Computed values

monoclinic CaAgScS$_3$ in P2$_1$/m, #11 by DFT (r2SCAN) → bandgap pressure coefficient α$_P$ -33.7 meV/GPa, calculated bandgap volume deformation potential α$_V$ 2.01 eV, calculated V(∂E$_g$^dir/∂V) 1.60 eV, inverse volume compressibility 59.6 GPa
MgNiP2O7 in P21/c by r2SCAN+U → net spin moment 0.0 μ_B/atom